Ag₂CuAl₆ (Immm)
functional: r2SCAN+rVV10
V/N: 17 A^3/atom

Fe₃As₂O₈ (P1̄), -1% biaxial strain in the (001) plane
functional: r2SCAN
V/N: 12 A^3/atom